We ran GGA-PBEsol on the (001) facet of LiScO2 (space group P4_12_12, no. 92) (film thickness 8.2 Å) and found that its ionisation energy is 5.07 eV.